formula, symmetry, functional, magnetization M [μB/atom]
Fe5Rh4Pd, P4/mmm, DFT-r2SCAN, 2.11
TiV₅, Cmmm, DFT-r2SCAN, 0.00